alpha-quartz SiO2 (space group P3221), B on Si's site next to a vacancy of O, charge +1
functional: r²SCAN
Bader charge of Si (one atom 5.0 Å from the defect's centre): 3.23 e
Bader charge of O (one atom 5.2 Å from the defect's centre): -1.62 e
Bader charge of Si (mean over 2 atoms 5.2 Å from the defect's centre): 3.21 e
Bader charge of O (one atom 6.6 Å from the defect's centre): -1.61 e